Calculated properties

C substituting for Si at the coincidence interface of C54 TiSi2(001) with Ru(0001), most stable site, one solute atom per 0.79 nm², matched at 1:3 surface cells, rotated by 29.9°, Ru strained by 2% and 1.4%, with a the shortest axis and c the longest | r2SCAN meta-GGA (remark: an idealized interface, with no sites tried inside the Ru) | nearest Si neighbor distance of the C solute: 1.91 Å | nearest Ti neighbor distance of the C solute: 2.05 Å | nearest Ru neighbor distance of the C solute: 2.09 Å | net atomic charge of the C solute (Bader): -1.77 e | site volume of the C solute from Voronoi tessellation: 12.0 Å^3